Relaxed structures from a DFT study of an adlayer of C2H5 on Al-terminated Ni2Al3(10-11)

They can include metastable forms and reference structures, such as a clean host or a free molecule. Learned potentials proposed many of the starting structures, and made any amorphous part.

A slab (Al60C2H5Ni30), relaxed in rev-vdW-DF2 with the first 50 atoms held:
97
Lattice="11.7163 0 0 -5.5533 10.3166 0 0 0 25" pbc="T T F"
Al 5.361 1.13 6
Al 1.908 3.193 6
Al -1.546 5.256 6
Al 6.716 7.32 6
Al 3.262 9.383 6
Al 2.685 0.572 6.107
Al 8.154 1.882 6.054
Al -0.769 2.635 6.107
Al 4.7 3.946 6.054
Al 7.493 4.698 6.107
Al 1.246 6.009 6.054
Al 4.039 6.762 6.107
Al -2.208 8.072 6.054
Al 0.585 8.825 6.107
Al 6.055 10.136 6.054
Ni 9.837 0.777 7.418
Ni 6.383 2.841 7.418
Ni 2.929 4.904 7.418
Ni -0.524 6.967 7.418
Ni -3.978 9.031 7.418
Ni 7.162 0.221 7.528
Ni 3.708 2.284 7.528
Ni 0.254 4.348 7.528
Ni -3.2 6.411 7.528
Ni 5.063 8.474 7.528
Al 2.598 0.427 8.839
Al -0.856 2.49 8.839
Al 7.407 4.553 8.839
Al 3.953 6.617 8.839
Al 0.499 8.68 8.839
Al 5.391 1.179 8.892
Al 8.184 1.932 8.946
Al 1.937 3.243 8.892
Al 4.73 3.995 8.946
Al -1.517 5.306 8.892
Al 1.276 6.059 8.946
Al 6.746 7.369 8.892
Al -2.178 8.122 8.946
Al 3.292 9.433 8.892
Al 6.085 10.185 8.946
Ni 7.074 0.074 10.257
Ni 3.62 2.138 10.257
Ni 0.166 4.201 10.257
Ni -3.287 6.264 10.257
Ni 4.975 8.328 10.257
Ni 0.945 1.582 10.366
Ni 9.207 3.645 10.366
Ni 5.753 5.708 10.366
Ni 2.299 7.771 10.366
Ni -1.155 9.835 10.366
Al 8.119 1.798 11.635
Al 1.188 5.938 11.636
Al -2.263 7.998 11.632
Al 6.017 10.052 11.633
Al 5.438 1.222 11.742
Al -0.832 2.51 11.723
Al 1.953 3.305 11.739
Al 4.649 3.858 11.653
Al 7.423 4.574 11.709
Al 3.963 6.64 11.708
Al 0.504 8.709 11.721
Al 2.638 0.493 11.788
Al -1.498 5.346 11.773
Al 6.766 7.405 11.761
Al 3.319 9.468 11.773
Ni 0.85 1.368 13.237
Ni 6.434 2.933 13.245
Ni 9.102 3.445 13.213
Ni 2.985 4.992 13.245
Ni 5.64 5.52 13.21
Ni 2.174 7.585 13.212
Ni -3.939 9.092 13.234
Ni -1.301 9.648 13.238
Ni 9.874 0.858 13.268
Ni -0.471 7.039 13.268
Al 5.265 1.154 14.411
Al 7.942 1.577 14.398
Al 1.97 3.125 14.408
Al 1.078 5.684 14.399
Al -2.388 7.755 14.389
Al 5.864 9.827 14.387
Al -0.698 2.689 14.471
Al 4.554 3.701 14.455
Al 7.543 4.765 14.46
Al -1.547 5.216 14.48
Al 4.072 6.834 14.46
Al 6.7 7.296 14.46
Al 0.601 8.918 14.463
Al 3.229 9.363 14.482
Al 2.601 0.441 14.753
C 2.464 0.22 16.756
H -2.625 8.392 16.884
H 1.388 0.114 16.993
H 2.786 1.158 17.239
H -1.225 9.457 17.158
C -2.309 9.358 17.336
H -2.454 9.238 18.423

A slab (Al60C2H5Ni30), relaxed in rev-vdW-DF2 with the first 50 atoms held:
97
Lattice="11.7163 0 0 -5.5533 10.3166 0 0 0 25" pbc="T T F"
Al 5.361 1.13 6
Al 1.908 3.193 6
Al -1.546 5.256 6
Al 6.716 7.32 6
Al 3.262 9.383 6
Al 2.685 0.572 6.107
Al 8.154 1.882 6.054
Al -0.769 2.635 6.107
Al 4.7 3.946 6.054
Al 7.493 4.698 6.107
Al 1.246 6.009 6.054
Al 4.039 6.762 6.107
Al -2.208 8.072 6.054
Al 0.585 8.825 6.107
Al 6.055 10.136 6.054
Ni 9.837 0.777 7.418
Ni 6.383 2.841 7.418
Ni 2.929 4.904 7.418
Ni -0.524 6.967 7.418
Ni -3.978 9.031 7.418
Ni 7.162 0.221 7.528
Ni 3.708 2.284 7.528
Ni 0.254 4.348 7.528
Ni -3.2 6.411 7.528
Ni 5.063 8.474 7.528
Al 2.598 0.427 8.839
Al -0.856 2.49 8.839
Al 7.407 4.553 8.839
Al 3.953 6.617 8.839
Al 0.499 8.68 8.839
Al 5.391 1.179 8.892
Al 8.184 1.932 8.946
Al 1.937 3.243 8.892
Al 4.73 3.995 8.946
Al -1.517 5.306 8.892
Al 1.276 6.059 8.946
Al 6.746 7.369 8.892
Al -2.178 8.122 8.946
Al 3.292 9.433 8.892
Al 6.085 10.185 8.946
Ni 7.074 0.074 10.257
Ni 3.62 2.138 10.257
Ni 0.166 4.201 10.257
Ni -3.287 6.264 10.257
Ni 4.975 8.328 10.257
Ni 0.945 1.582 10.366
Ni 9.207 3.645 10.366
Ni 5.753 5.708 10.366
Ni 2.299 7.771 10.366
Ni -1.155 9.835 10.366
Al 8.104 1.797 11.639
Al 4.647 3.868 11.647
Al -2.252 7.989 11.647
Al 6.003 10.051 11.639
Al 2.608 0.442 11.704
Al -0.831 2.531 11.733
Al 1.98 3.285 11.749
Al 7.414 4.567 11.702
Al 1.182 5.901 11.718
Al 3.958 6.624 11.702
Al 0.5 8.684 11.696
Al 5.416 1.221 11.774
Al -1.5 5.363 11.751
Al 6.769 7.41 11.774
Al 3.312 9.468 11.768
Ni 0.826 1.397 13.186
Ni 9.099 3.45 13.187
Ni 5.659 5.52 13.207
Ni 2.199 7.605 13.188
Ni -1.276 9.662 13.208
Ni 9.882 0.85 13.264
Ni 6.419 2.944 13.281
Ni 2.938 5.022 13.296
Ni -0.424 7.033 13.293
Ni -3.905 9.109 13.282
Al 2.72 0.711 14.441
Al 7.974 1.602 14.409
Al 1.771 3.267 14.416
Al 4.474 3.675 14.408
Al 7.602 4.8 14.437
Al -1.411 5.169 14.419
Al 4.109 6.844 14.436
Al -2.342 7.738 14.404
Al 0.632 8.937 14.421
Al 5.901 9.856 14.412
Al 5.332 1.137 14.48
Al -0.778 2.621 14.526
Al 6.728 7.301 14.481
Al 3.261 9.364 14.467
Al 1.235 5.987 14.807
C 1.367 6.195 16.809
H 2.429 6.399 17.048
H 0.703 8.28 16.999
H -0.59 7.086 17.235
H 1.139 5.217 17.268
C 0.481 7.279 17.423
H 0.612 7.376 18.515

A slab (Al60C2H5Ni30), relaxed in rev-vdW-DF2 with the first 50 atoms held:
97
Lattice="11.7163 0 0 -5.5533 10.3166 0 0 0 25" pbc="T T F"
Al 5.361 1.13 6
Al 1.908 3.193 6
Al -1.546 5.256 6
Al 6.716 7.32 6
Al 3.262 9.383 6
Al 2.685 0.572 6.107
Al 8.154 1.882 6.054
Al -0.769 2.635 6.107
Al 4.7 3.946 6.054
Al 7.493 4.698 6.107
Al 1.246 6.009 6.054
Al 4.039 6.762 6.107
Al -2.208 8.072 6.054
Al 0.585 8.825 6.107
Al 6.055 10.136 6.054
Ni 9.837 0.777 7.418
Ni 6.383 2.841 7.418
Ni 2.929 4.904 7.418
Ni -0.524 6.967 7.418
Ni -3.978 9.031 7.418
Ni 7.162 0.221 7.528
Ni 3.708 2.284 7.528
Ni 0.254 4.348 7.528
Ni -3.2 6.411 7.528
Ni 5.063 8.474 7.528
Al 2.598 0.427 8.839
Al -0.856 2.49 8.839
Al 7.407 4.553 8.839
Al 3.953 6.617 8.839
Al 0.499 8.68 8.839
Al 5.391 1.179 8.892
Al 8.184 1.932 8.946
Al 1.937 3.243 8.892
Al 4.73 3.995 8.946
Al -1.517 5.306 8.892
Al 1.276 6.059 8.946
Al 6.746 7.369 8.892
Al -2.178 8.122 8.946
Al 3.292 9.433 8.892
Al 6.085 10.185 8.946
Ni 7.074 0.074 10.257
Ni 3.62 2.138 10.257
Ni 0.166 4.201 10.257
Ni -3.287 6.264 10.257
Ni 4.975 8.328 10.257
Ni 0.945 1.582 10.366
Ni 9.207 3.645 10.366
Ni 5.753 5.708 10.366
Ni 2.299 7.771 10.366
Ni -1.155 9.835 10.366
Al 8.097 1.811 11.635
Al 4.645 3.872 11.632
Al 1.208 5.926 11.632
Al -2.243 7.988 11.635
Al 2.614 0.447 11.709
Al -0.846 2.514 11.709
Al 7.413 4.584 11.723
Al 6.793 7.412 11.74
Al 0.522 8.7 11.723
Al 3.307 9.495 11.74
Al 6.003 10.049 11.653
Al 5.409 1.22 11.773
Al 1.958 3.278 11.762
Al -1.49 5.341 11.773
Al 3.992 6.683 11.788
Ni 9.893 0.865 13.246
Ni 0.833 1.394 13.211
Ni 9.08 3.458 13.214
Ni 2.968 4.968 13.232
Ni 5.609 5.522 13.235
Ni 2.204 7.556 13.234
Ni -3.928 9.121 13.246
Ni -1.259 9.634 13.214
Ni 6.437 2.91 13.267
Ni -0.489 7.048 13.267
Al 7.986 1.552 14.399
Al 4.519 3.629 14.385
Al 1.054 5.7 14.386
Al 6.619 7.343 14.408
Al -2.418 7.768 14.399
Al 3.328 9.309 14.409
Al 2.733 0.636 14.46
Al 5.361 1.088 14.481
Al -0.736 2.708 14.46
Al 1.894 3.17 14.462
Al 7.505 4.788 14.471
Al -1.583 5.236 14.481
Al 0.659 8.878 14.471
Al 5.91 9.893 14.453
Al 3.959 6.627 14.758
C 3.817 6.39 16.755
H 4.232 5.388 16.983
H 2.736 6.317 16.988
H 5.556 7.513 17.465
H 4.054 8.445 17.47
C 4.472 7.441 17.654
H 4.338 7.219 18.726

A slab (Al60C2H5Ni30), relaxed in rev-vdW-DF2 with the first 50 atoms held:
97
Lattice="11.7163 0 0 -5.5533 10.3166 0 0 0 25" pbc="T T F"
Al 5.361 1.13 6
Al 1.908 3.193 6
Al -1.546 5.256 6
Al 6.716 7.32 6
Al 3.262 9.383 6
Al 2.685 0.572 6.107
Al 8.154 1.882 6.054
Al -0.769 2.635 6.107
Al 4.7 3.946 6.054
Al 7.493 4.698 6.107
Al 1.246 6.009 6.054
Al 4.039 6.762 6.107
Al -2.208 8.072 6.054
Al 0.585 8.825 6.107
Al 6.055 10.136 6.054
Ni 9.837 0.777 7.418
Ni 6.383 2.841 7.418
Ni 2.929 4.904 7.418
Ni -0.524 6.967 7.418
Ni -3.978 9.031 7.418
Ni 7.162 0.221 7.528
Ni 3.708 2.284 7.528
Ni 0.254 4.348 7.528
Ni -3.2 6.411 7.528
Ni 5.063 8.474 7.528
Al 2.598 0.427 8.839
Al -0.856 2.49 8.839
Al 7.407 4.553 8.839
Al 3.953 6.617 8.839
Al 0.499 8.68 8.839
Al 5.391 1.179 8.892
Al 8.184 1.932 8.946
Al 1.937 3.243 8.892
Al 4.73 3.995 8.946
Al -1.517 5.306 8.892
Al 1.276 6.059 8.946
Al 6.746 7.369 8.892
Al -2.178 8.122 8.946
Al 3.292 9.433 8.892
Al 6.085 10.185 8.946
Ni 7.074 0.074 10.257
Ni 3.62 2.138 10.257
Ni 0.166 4.201 10.257
Ni -3.287 6.264 10.257
Ni 4.975 8.328 10.257
Ni 0.945 1.582 10.366
Ni 9.207 3.645 10.366
Ni 5.753 5.708 10.366
Ni 2.299 7.771 10.366
Ni -1.155 9.835 10.366
Al 4.643 3.874 11.635
Al 1.191 5.935 11.632
Al -2.246 7.989 11.632
Al 6.019 10.051 11.635
Al 2.622 0.447 11.723
Al 5.406 1.242 11.74
Al 8.102 1.796 11.653
Al -0.84 2.51 11.709
Al 7.417 4.577 11.709
Al 3.959 6.647 11.723
Al 3.339 9.476 11.739
Al 1.955 3.283 11.773
Al -1.495 5.342 11.762
Al 6.773 7.404 11.773
Al 0.539 8.746 11.788
Ni 9.888 0.868 13.246
Ni 0.84 1.381 13.213
Ni 6.439 2.928 13.246
Ni 9.095 3.458 13.211
Ni 5.626 5.521 13.213
Ni -0.486 7.032 13.233
Ni 2.155 7.585 13.235
Ni -1.25 9.62 13.234
Ni 2.984 4.974 13.267
Ni -3.942 9.111 13.267
Al 5.427 1.056 14.409
Al 4.532 3.616 14.399
Al 1.065 5.692 14.386
Al -2.4 7.764 14.386
Al 3.167 9.406 14.407
Al 5.845 9.832 14.4
Al 2.758 0.625 14.471
Al 8.009 1.639 14.452
Al -0.721 2.699 14.46
Al 1.907 3.152 14.481
Al 7.526 4.771 14.46
Al -1.56 5.234 14.462
Al 4.051 6.851 14.471
Al 6.68 7.3 14.481
Al 0.506 8.691 14.757
C 0.372 8.459 16.755
H 0.769 7.45 16.981
H -0.709 8.407 16.996
H 6.21 0.193 17.466
H 2.139 9.547 17.451
C 1.054 9.497 17.648
H 0.924 9.279 18.721

A slab (Al60C2H5Ni30), relaxed in rev-vdW-DF2 with the first 50 atoms held:
97
Lattice="11.7163 0 0 -5.5533 10.3166 0 0 0 25" pbc="T T F"
Al 5.361 1.13 6
Al 1.908 3.193 6
Al -1.546 5.256 6
Al 6.716 7.32 6
Al 3.262 9.383 6
Al 2.685 0.572 6.107
Al 8.154 1.882 6.054
Al -0.769 2.635 6.107
Al 4.7 3.946 6.054
Al 7.493 4.698 6.107
Al 1.246 6.009 6.054
Al 4.039 6.762 6.107
Al -2.208 8.072 6.054
Al 0.585 8.825 6.107
Al 6.055 10.136 6.054
Ni 9.837 0.777 7.418
Ni 6.383 2.841 7.418
Ni 2.929 4.904 7.418
Ni -0.524 6.967 7.418
Ni -3.978 9.031 7.418
Ni 7.162 0.221 7.528
Ni 3.708 2.284 7.528
Ni 0.254 4.348 7.528
Ni -3.2 6.411 7.528
Ni 5.063 8.474 7.528
Al 2.598 0.427 8.839
Al -0.856 2.49 8.839
Al 7.407 4.553 8.839
Al 3.953 6.617 8.839
Al 0.499 8.68 8.839
Al 5.391 1.179 8.892
Al 8.184 1.932 8.946
Al 1.937 3.243 8.892
Al 4.73 3.995 8.946
Al -1.517 5.306 8.892
Al 1.276 6.059 8.946
Al 6.746 7.369 8.892
Al -2.178 8.122 8.946
Al 3.292 9.433 8.892
Al 6.085 10.185 8.946
Ni 7.074 0.074 10.257
Ni 3.62 2.138 10.257
Ni 0.166 4.201 10.257
Ni -3.287 6.264 10.257
Ni 4.975 8.328 10.257
Ni 0.945 1.582 10.366
Ni 9.207 3.645 10.366
Ni 5.753 5.708 10.366
Ni 2.299 7.771 10.366
Ni -1.155 9.835 10.366
Al 8.095 1.811 11.635
Al 4.645 3.872 11.632
Al 1.208 5.926 11.633
Al -2.243 7.988 11.635
Al 2.615 0.448 11.709
Al -0.846 2.514 11.708
Al 7.412 4.582 11.721
Al 6.793 7.412 11.742
Al 0.523 8.7 11.723
Al 3.307 9.495 11.739
Al 6.003 10.048 11.653
Al 5.41 1.219 11.773
Al 1.958 3.279 11.761
Al -1.49 5.341 11.773
Al 3.992 6.683 11.788
Ni 9.893 0.866 13.245
Ni 0.832 1.393 13.21
Ni 9.082 3.458 13.212
Ni 2.969 4.966 13.234
Ni 5.607 5.521 13.237
Ni 2.205 7.558 13.237
Ni -3.927 9.122 13.244
Ni -1.26 9.635 13.213
Ni 6.437 2.912 13.268
Ni -0.487 7.048 13.268
Al 7.986 1.557 14.399
Al 4.519 3.628 14.389
Al 1.056 5.7 14.387
Al 6.62 7.344 14.41
Al -2.419 7.767 14.398
Al 3.324 9.315 14.409
Al 2.735 0.638 14.46
Al 5.362 1.089 14.48
Al -0.736 2.707 14.46
Al 1.892 3.169 14.46
Al 7.509 4.791 14.464
Al -1.58 5.236 14.482
Al 0.657 8.879 14.471
Al 5.908 9.89 14.454
Al 3.956 6.631 14.753
C 3.822 6.408 16.756
H 4.285 4.264 16.877
H 2.745 6.305 16.993
H 5.685 5.326 17.16
H 4.147 7.345 17.239
C 4.6 5.227 17.334
H 4.451 5.103 18.421

A slab (Al60C6H15Ni30), relaxed in rev-vdW-DF2 with the first 50 atoms held:
111
Lattice="11.7163 0 0 -5.5533 10.3166 0 0 0 25" pbc="T T F"
Al 5.361 1.13 6
Al 1.908 3.193 6
Al -1.546 5.256 6
Al 6.716 7.32 6
Al 3.262 9.383 6
Al 2.685 0.572 6.107
Al 8.154 1.882 6.054
Al -0.769 2.635 6.107
Al 4.7 3.946 6.054
Al 7.493 4.698 6.107
Al 1.246 6.009 6.054
Al 4.039 6.762 6.107
Al -2.208 8.072 6.054
Al 0.585 8.825 6.107
Al 6.055 10.136 6.054
Ni 9.837 0.777 7.418
Ni 6.383 2.841 7.418
Ni 2.929 4.904 7.418
Ni -0.524 6.967 7.418
Ni -3.978 9.031 7.418
Ni 7.162 0.221 7.528
Ni 3.708 2.284 7.528
Ni 0.254 4.348 7.528
Ni -3.2 6.411 7.528
Ni 5.063 8.474 7.528
Al 2.598 0.427 8.839
Al -0.856 2.49 8.839
Al 7.407 4.553 8.839
Al 3.953 6.617 8.839
Al 0.499 8.68 8.839
Al 5.391 1.179 8.892
Al 8.184 1.932 8.946
Al 1.937 3.243 8.892
Al 4.73 3.995 8.946
Al -1.517 5.306 8.892
Al 1.276 6.059 8.946
Al 6.746 7.369 8.892
Al -2.178 8.122 8.946
Al 3.292 9.433 8.892
Al 6.085 10.185 8.946
Ni 7.074 0.074 10.257
Ni 3.62 2.138 10.257
Ni 0.166 4.201 10.257
Ni -3.287 6.264 10.257
Ni 4.975 8.328 10.257
Ni 0.945 1.582 10.366
Ni 9.207 3.645 10.366
Ni 5.753 5.708 10.366
Ni 2.299 7.771 10.366
Ni -1.155 9.835 10.366
Al 8.128 1.797 11.639
Al 4.655 3.873 11.642
Al 1.183 5.945 11.638
Al -2.258 8.011 11.62
Al 6.025 10.061 11.619
Al 5.436 1.246 11.709
Al 1.974 3.312 11.713
Al 7.432 4.579 11.712
Al -1.508 5.366 11.738
Al 3.962 6.649 11.709
Al 3.34 9.469 11.738
Al 2.645 0.505 11.81
Al -0.799 2.558 11.794
Al 6.765 7.403 11.769
Al 0.532 8.763 11.796
Ni 9.873 0.856 13.208
Ni 0.824 1.359 13.25
Ni 6.432 2.94 13.224
Ni 9.115 3.424 13.237
Ni 2.994 4.995 13.224
Ni 5.639 5.512 13.218
Ni -0.471 7.033 13.213
Ni 2.147 7.586 13.241
Ni -3.943 9.088 13.231
Ni -1.292 9.624 13.254
Al -2.398 7.708 14.35
Al 5.826 9.793 14.349
Al 5.323 1.109 14.358
Al 7.956 1.603 14.412
Al 1.907 3.147 14.361
Al 4.523 3.653 14.422
Al -1.478 5.174 14.401
Al 1.096 5.698 14.413
Al 4.062 6.856 14.446
Al 3.16 9.407 14.402
Al 7.566 4.756 14.456
Al 6.698 7.285 14.475
Al -0.806 2.488 14.746
Al 0.471 8.722 14.748
Al 2.603 0.439 14.761
C -0.988 2.288 16.744
C 0.386 8.473 16.749
C 2.526 0.246 16.764
H 0.988 6.359 16.832
H 11.007 1.245 16.988
H 9.647 2.361 16.975
H -0.678 8.302 17.005
H -2.803 9.501 16.983
H 1.471 0.39 17.067
H 2.316 7.504 17.13
H 0.663 9.422 17.241
H 4.498 1.008 17.338
C 1.24 7.335 17.304
H 3.21 2.216 17.436
H 0.881 3.217 17.411
H -0.515 4.302 17.458
C 3.435 1.149 17.601
C -0.201 3.258 17.628
H 1.101 7.178 18.388
H 3.34 0.954 18.683
H -0.327 3.046 18.703

A slab (Al60C6H15Ni30), relaxed in rev-vdW-DF2 with the first 50 atoms held:
111
Lattice="11.7163 0 0 -5.5533 10.3166 0 0 0 25" pbc="T T F"
Al 5.361 1.13 6
Al 1.908 3.193 6
Al -1.546 5.256 6
Al 6.716 7.32 6
Al 3.262 9.383 6
Al 2.685 0.572 6.107
Al 8.154 1.882 6.054
Al -0.769 2.635 6.107
Al 4.7 3.946 6.054
Al 7.493 4.698 6.107
Al 1.246 6.009 6.054
Al 4.039 6.762 6.107
Al -2.208 8.072 6.054
Al 0.585 8.825 6.107
Al 6.055 10.136 6.054
Ni 9.837 0.777 7.418
Ni 6.383 2.841 7.418
Ni 2.929 4.904 7.418
Ni -0.524 6.967 7.418
Ni -3.978 9.031 7.418
Ni 7.162 0.221 7.528
Ni 3.708 2.284 7.528
Ni 0.254 4.348 7.528
Ni -3.2 6.411 7.528
Ni 5.063 8.474 7.528
Al 2.598 0.427 8.839
Al -0.856 2.49 8.839
Al 7.407 4.553 8.839
Al 3.953 6.617 8.839
Al 0.499 8.68 8.839
Al 5.391 1.179 8.892
Al 8.184 1.932 8.946
Al 1.937 3.243 8.892
Al 4.73 3.995 8.946
Al -1.517 5.306 8.892
Al 1.276 6.059 8.946
Al 6.746 7.369 8.892
Al -2.178 8.122 8.946
Al 3.292 9.433 8.892
Al 6.085 10.185 8.946
Ni 7.074 0.074 10.257
Ni 3.62 2.138 10.257
Ni 0.166 4.201 10.257
Ni -3.287 6.264 10.257
Ni 4.975 8.328 10.257
Ni 0.945 1.582 10.366
Ni 9.207 3.645 10.366
Ni 5.753 5.708 10.366
Ni 2.299 7.771 10.366
Ni -1.155 9.835 10.366
Al 8.128 1.797 11.638
Al 4.654 3.873 11.642
Al 1.183 5.945 11.638
Al -2.258 8.011 11.62
Al 6.025 10.061 11.619
Al 5.436 1.246 11.71
Al 1.974 3.312 11.714
Al 7.432 4.579 11.712
Al -1.508 5.366 11.738
Al 3.962 6.648 11.709
Al 3.34 9.469 11.738
Al 2.645 0.505 11.81
Al -0.799 2.558 11.794
Al 6.765 7.402 11.77
Al 0.532 8.763 11.795
Ni 9.873 0.857 13.207
Ni 0.824 1.359 13.25
Ni 6.431 2.941 13.224
Ni 9.115 3.424 13.236
Ni 2.993 4.996 13.224
Ni 5.639 5.513 13.219
Ni -0.471 7.034 13.213
Ni 2.147 7.587 13.241
Ni -3.943 9.088 13.231
Ni -1.292 9.624 13.254
Al -2.398 7.709 14.35
Al 5.826 9.794 14.349
Al 5.322 1.11 14.359
Al 7.955 1.603 14.411
Al 1.904 3.148 14.363
Al 4.522 3.653 14.422
Al -1.478 5.175 14.401
Al 1.096 5.7 14.414
Al 4.061 6.856 14.446
Al 3.159 9.408 14.402
Al 7.566 4.757 14.456
Al 6.698 7.285 14.475
Al -0.807 2.487 14.747
Al 0.47 8.723 14.748
Al 2.603 0.439 14.761
C -1.005 2.289 16.743
C 0.384 8.477 16.749
C 2.517 0.241 16.762
H 1.012 6.37 16.843
H 11.031 1.26 16.997
H 9.624 2.316 16.957
H -0.678 8.29 17.002
H -2.779 9.503 16.983
H 1.455 0.349 17.056
H 2.325 7.532 17.135
H 0.647 9.43 17.239
C 1.251 7.351 17.31
H 4.457 1.066 17.359
H 3.129 2.231 17.443
H 0.811 3.298 17.436
H -0.628 4.326 17.449
C 3.387 1.171 17.61
C -0.275 3.297 17.633
H 1.114 7.2 18.395
H 3.286 0.973 18.691
H -0.412 3.088 18.708

A slab (Al60C6H15Ni30), relaxed in rev-vdW-DF2 with the first 50 atoms held:
111
Lattice="11.7163 0 0 -5.5533 10.3166 0 0 0 25" pbc="T T F"
Al 5.361 1.13 6
Al 1.908 3.193 6
Al -1.546 5.256 6
Al 6.716 7.32 6
Al 3.262 9.383 6
Al 2.685 0.572 6.107
Al 8.154 1.882 6.054
Al -0.769 2.635 6.107
Al 4.7 3.946 6.054
Al 7.493 4.698 6.107
Al 1.246 6.009 6.054
Al 4.039 6.762 6.107
Al -2.208 8.072 6.054
Al 0.585 8.825 6.107
Al 6.055 10.136 6.054
Ni 9.837 0.777 7.418
Ni 6.383 2.841 7.418
Ni 2.929 4.904 7.418
Ni -0.524 6.967 7.418
Ni -3.978 9.031 7.418
Ni 7.162 0.221 7.528
Ni 3.708 2.284 7.528
Ni 0.254 4.348 7.528
Ni -3.2 6.411 7.528
Ni 5.063 8.474 7.528
Al 2.598 0.427 8.839
Al -0.856 2.49 8.839
Al 7.407 4.553 8.839
Al 3.953 6.617 8.839
Al 0.499 8.68 8.839
Al 5.391 1.179 8.892
Al 8.184 1.932 8.946
Al 1.937 3.243 8.892
Al 4.73 3.995 8.946
Al -1.517 5.306 8.892
Al 1.276 6.059 8.946
Al 6.746 7.369 8.892
Al -2.178 8.122 8.946
Al 3.292 9.433 8.892
Al 6.085 10.185 8.946
Ni 7.074 0.074 10.257
Ni 3.62 2.138 10.257
Ni 0.166 4.201 10.257
Ni -3.287 6.264 10.257
Ni 4.975 8.328 10.257
Ni 0.945 1.582 10.366
Ni 9.207 3.645 10.366
Ni 5.753 5.708 10.366
Ni 2.299 7.771 10.366
Ni -1.155 9.835 10.366
Al 8.125 1.807 11.62
Al 4.674 3.861 11.639
Al 1.202 5.935 11.641
Al -2.27 8.01 11.637
Al 6.005 10.073 11.62
Al 5.441 1.218 11.732
Al 1.981 3.308 11.712
Al -1.481 5.375 11.713
Al 3.978 6.642 11.712
Al 6.754 7.429 11.739
Al 0.51 8.715 11.713
Al 2.632 0.51 11.796
Al -0.808 2.568 11.809
Al 7.463 4.621 11.794
Al 3.312 9.466 11.768
Ni 9.873 0.835 13.229
Ni 6.421 2.919 13.21
Ni 2.98 5.003 13.223
Ni 5.663 5.488 13.238
Ni -0.459 7.056 13.222
Ni 2.183 7.575 13.219
Ni -3.926 9.099 13.21
Ni -1.306 9.649 13.242
Ni 0.807 1.37 13.254
Ni 9.088 3.424 13.251
Al 5.266 1.15 14.393
Al 7.931 1.544 14.352
Al 1.877 3.166 14.363
Al 4.503 3.666 14.411
Al -1.54 5.206 14.364
Al 1.073 5.712 14.422
Al 6.783 7.241 14.405
Al -2.359 7.758 14.407
Al 5.865 9.773 14.351
Al 4.111 6.82 14.456
Al 0.604 8.911 14.456
Al 3.241 9.349 14.472
Al 7.456 4.551 14.747
Al 2.575 0.465 14.752
Al -0.849 2.499 14.761
C 7.283 4.359 16.745
C 2.551 0.2 16.751
C -0.929 2.296 16.763
H -2.837 9.433 16.916
H 10.968 1.224 16.972
H 7.514 3.302 16.983
H 6.209 4.484 16.987
H 1.519 0.393 17.101
H 9.741 2.481 17.073
H 4.59 0.791 17.292
H 1.077 2.979 17.322
H -2.513 5.182 17.404
H 3.401 2.089 17.467
H -0.166 4.23 17.453
H 7.872 6.345 17.455
C 3.547 1.004 17.59
C 0.022 3.154 17.601
C 8.126 5.285 17.625
H 3.468 0.778 18.667
H -0.065 2.948 18.681
H 7.993 5.082 18.7

A slab (Al60C6H15Ni30), relaxed in rev-vdW-DF2 with the first 50 atoms held:
111
Lattice="11.7163 0 0 -5.5533 10.3166 0 0 0 25" pbc="T T F"
Al 5.361 1.13 6
Al 1.908 3.193 6
Al -1.546 5.256 6
Al 6.716 7.32 6
Al 3.262 9.383 6
Al 2.685 0.572 6.107
Al 8.154 1.882 6.054
Al -0.769 2.635 6.107
Al 4.7 3.946 6.054
Al 7.493 4.698 6.107
Al 1.246 6.009 6.054
Al 4.039 6.762 6.107
Al -2.208 8.072 6.054
Al 0.585 8.825 6.107
Al 6.055 10.136 6.054
Ni 9.837 0.777 7.418
Ni 6.383 2.841 7.418
Ni 2.929 4.904 7.418
Ni -0.524 6.967 7.418
Ni -3.978 9.031 7.418
Ni 7.162 0.221 7.528
Ni 3.708 2.284 7.528
Ni 0.254 4.348 7.528
Ni -3.2 6.411 7.528
Ni 5.063 8.474 7.528
Al 2.598 0.427 8.839
Al -0.856 2.49 8.839
Al 7.407 4.553 8.839
Al 3.953 6.617 8.839
Al 0.499 8.68 8.839
Al 5.391 1.179 8.892
Al 8.184 1.932 8.946
Al 1.937 3.243 8.892
Al 4.73 3.995 8.946
Al -1.517 5.306 8.892
Al 1.276 6.059 8.946
Al 6.746 7.369 8.892
Al -2.178 8.122 8.946
Al 3.292 9.433 8.892
Al 6.085 10.185 8.946
Ni 7.074 0.074 10.257
Ni 3.62 2.138 10.257
Ni 0.166 4.201 10.257
Ni -3.287 6.264 10.257
Ni 4.975 8.328 10.257
Ni 0.945 1.582 10.366
Ni 9.207 3.645 10.366
Ni 5.753 5.708 10.366
Ni 2.299 7.771 10.366
Ni -1.155 9.835 10.366
Al 8.103 1.821 11.619
Al 4.67 3.872 11.62
Al 1.22 5.923 11.638
Al -2.25 7.997 11.642
Al 5.992 10.072 11.639
Al 2.609 0.461 11.712
Al 1.986 3.279 11.737
Al -1.474 5.371 11.713
Al 6.783 7.441 11.71
Al 0.523 8.703 11.709
Al 3.301 9.493 11.738
Al 5.411 1.212 11.769
Al -0.822 2.572 11.794
Al 7.454 4.632 11.81
Al 4.01 6.685 11.796
Ni 9.89 0.847 13.208
Ni 0.794 1.396 13.236
Ni 6.418 2.899 13.231
Ni 2.963 4.983 13.213
Ni -0.474 7.067 13.224
Ni 2.209 7.549 13.241
Ni -3.913 9.12 13.224
Ni -1.273 9.641 13.218
Ni 9.069 3.433 13.25
Ni 5.634 5.487 13.254
Al 7.962 1.519 14.349
Al 4.471 3.606 14.35
Al 1.803 3.214 14.4
Al -1.586 5.234 14.362
Al 1.044 5.729 14.413
Al 6.717 7.276 14.359
Al -2.38 7.778 14.422
Al 0.658 8.889 14.446
Al 3.332 9.305 14.402
Al 5.904 9.828 14.412
Al 2.701 0.663 14.456
Al 5.339 1.097 14.475
Al -0.881 2.532 14.747
Al 4.004 6.612 14.748
Al 7.415 4.563 14.761
C -0.961 2.274 16.744
C 3.827 6.421 16.75
C 7.281 4.397 16.763
H 1.677 5.963 16.837
H -0.408 1.338 16.965
H 9.701 2.054 16.997
H 6.234 4.11 16.982
H 4.173 5.4 17.004
H 7.891 3.524 17.061
H 2.068 7.674 17.132
H 4.537 7.109 17.239
C 2.422 6.644 17.307
H 0.635 3.597 17.447
H -0.963 4.356 17.425
H -2.997 5.904 17.441
H 7.056 6.496 17.35
C -0.437 3.406 17.629
C 7.669 5.614 17.607
H 2.352 6.45 18.391
H -0.555 3.191 18.704
H 7.542 5.434 18.688
